1. Cu3SI (P21): HSE06 calculated band-gap energy 1.90 eV